Simulation summary

| crystal | symmetry | functional | formation enthalpy [eV per atom] |
|---|---|---|---|
| tetragonal HfTiNbSn | No. 99 | DFT-LDA | -0.31 |